First-principles data

Formula & System & Method & Remark & Cl 2p3/2 binding energy (referenced to the vacuum level of the adsorbate-free surface, calibrated to one measured line) [eV] \\
\hline
α-quartz SiO2(10-10) with 7.6 vicinal silanols per nm² & Cl atom (bonded to Hf; 4.6 Å above the adsorbate-free surface's top heavy atom) of intact adsorbed HfCl4, coverage 0.76 per nm² & r²SCAN ΔSCF on r²SCAN+rVV10 geometries & its lab check passed, but had no case like this & 204.53 \\
clean monoclinic HfO2(-111) surface & Cl atom (bonded to 2 Hf of the surface) of reacted SiMe2Cl2 (split into C2H6ClSi (on Hf and O) and Cl (on Hf)), at a coverage of 0.76/nm² & r²SCAN ΔSCF on r²SCAN+rVV10 geometries & its lab check passed, but had no case like this; other products may be lower & 203.57 \\